DFT results

Crystal & System & Functional & Remark & E$_{CBM}$ - E(+/-) [eV] \\
\hline
F on O's site in amorphous InGaZnO4 of low density (4.75 g/cm³) & at an O site originally bonded to Zn at 1.95 Å, Zn at 2.00 Å, Zn at 2.05 Å, In at 2.06 Å & DD-PBE0 & a learned potential made the glass; not checked against measurements; one site in one model & -0.34 \\